Computed values

Task: estimate the PET-OMat-S (machine-learned potential) result for cubic LaPdAs (#216) (remark: without LO-TO splitting).
Answer: top zone-centre optical mode 145 cm-1